DFT results

When I at the Se position (I(Se)) in Ag₃NO₃Se (space group R3c) (on 1 of 4 sublattice sites) is calculated with DFT (r2SCAN) (remark: doubtful), the substitutional energy is 2.77 eV. When BaAuZn2Ga (space group I4mm) is calculated with vdW-DF3-opt1, the electronic DOS in a window of about ±0.4 eV centered on the Fermi energy is 0.500 states/eV per atom. When the (1 1 0) surface plane of ordered CoGe₀.₂Si₀.₈ (space group P4/m) (film 13.6 angstroms in thickness) is calculated with DFT (r2SCAN), the work function Φ is 4.66 eV. We ran MACE-MPA-0 (machine-learned potential) on the (0 1 0) surface plane of CuPtFe (space group Imm2) (film 9.1 angstroms in thickness) and found that its surface energy per unit area is 1.78 J/m². We ran DFT (PBEsol) on the (101) surface of CaLaCo4Ge4 (space group P4/mmm) (14.8 Å film) and found that its work function Φ is 4.40 eV. When the (112̄0) surface plane of Zn₂TlCsSb₂ (space group P3̄m1) (film 9.0 angstroms in thickness) is calculated with HISS, the computed E_g^dir is 1.191 eV. We ran r2SCAN+D3(BJ)-ATM on CaAgBi (space group Pnma) and found that its ΔH_f is -0.65 eV atom⁻¹. When Y3Ir2AgIn3 (space group P-62m) is calculated with DFT (PBEsol), the frequency of the lowest Γ-point optical mode (negative values denote imaginary frequencies) is 66.11 cm⁻¹.